| crystal | symmetry | theory | V/N [Å³ per atom] |
|---|---|---|---|
| AsPdY | #186 | r2SCAN+rVV10 | 19.7 |